Computed values

gaseous VCl3(NEt2)⁻, triplet, anion of: trichloro(diethylamido)vanadium | ωB97X-D3(BJ) | Hirshfeld charge of the vanadium atom 0.26 e | Hirshfeld charge on each Cl atom -0.34 e | stockholder (Hirshfeld) charge of the diethylamido ligand -0.24 e | Hirshfeld atomic spin population of vanadium 1.83 | Hirshfeld ρs per Cl atom 0.05 | Hirshfeld spin on the diethylamide ligand 0.02